First-principles data

trigonal Y₄Pd₃O₉ [P-3c1, trigonal] | the learned potential PET-MAD, at its own relaxed structure and not DFT's | volume V after geometry optimisation with a machine-learned force field: 14.83 A^3/atom | ML-potential energy of formation for structures optimised with the same potential: -2.562 eV atom⁻¹ | MLIP energy above competing phases (MLIP-relaxed structures): 98 meV per atom
trigonal ZnAl₂GeSe₆ [P-3m1, trigonal] | the learned potential PET-MAD, at its own relaxed structure and not DFT's | volume V after geometry optimisation with a machine-learned force field: 23.97 A^3/atom | ML-potential energy of formation for structures optimised with the same potential: -0.653 eV atom⁻¹ | MLIP energy above competing phases (MLIP-relaxed structures): 143 meV per atom
orthorhombic Zn₃MoO₆ [Cmcm, orthorhombic] | the learned potential PET-MAD, at its own relaxed structure and not DFT's | volume V after geometry optimisation with a machine-learned force field: 13.91 A^3/atom | ML-potential energy of formation for structures optimised with the same potential: -1.718 eV atom⁻¹ | MLIP energy above competing phases (MLIP-relaxed structures): 139 meV per atom
monoclinic HfGeAs₂ [P2₁/m, monoclinic] | the learned potential PET-MAD, at its own relaxed structure and not DFT's | volume V after geometry optimisation with a machine-learned force field: 19.81 A^3/atom | ML-potential energy of formation for structures optimised with the same potential: -0.515 eV atom⁻¹ | MLIP energy above competing phases (MLIP-relaxed structures): 97 meV per atom
monoclinic TiGe₂N₄ [P2₁/m, monoclinic] | the learned potential PET-MAD, at its own relaxed structure and not DFT's | volume V after geometry optimisation with a machine-learned force field: 12.83 A^3/atom | ML-potential energy of formation for structures optimised with the same potential: -0.598 eV atom⁻¹ | MLIP energy above competing phases (MLIP-relaxed structures): 77 meV per atom
orthorhombic Y₂GaP₃ [Pnma, orthorhombic] | the learned potential PET-MAD, at its own relaxed structure and not DFT's | volume V after geometry optimisation with a machine-learned force field: 21.98 A^3/atom | ML-potential energy of formation for structures optimised with the same potential: -1.221 eV atom⁻¹ | MLIP energy above competing phases (MLIP-relaxed structures): 214 meV per atom
SrTmSi2 [Cmcm] | the learned potential PET-OMat, at its own relaxed structure and not DFT's | volume V after geometry optimisation with a machine-learned force field: 23.70 A^3/atom | ML-potential energy of formation for structures optimised with the same potential: -0.513 eV atom⁻¹ | MLIP energy above competing phases (MLIP-relaxed structures): 129 meV per atom
rhombohedral CoNi₂P₂ [R-3m, rhombohedral] | the learned potential PET-OMATPES, at its own relaxed structure and not DFT's | volume V after geometry optimisation with a machine-learned force field: 12.17 A^3/atom | ML-potential energy of formation for structures optimised with the same potential: -0.411 eV atom⁻¹ | MLIP energy above competing phases (MLIP-relaxed structures): 100 meV per atom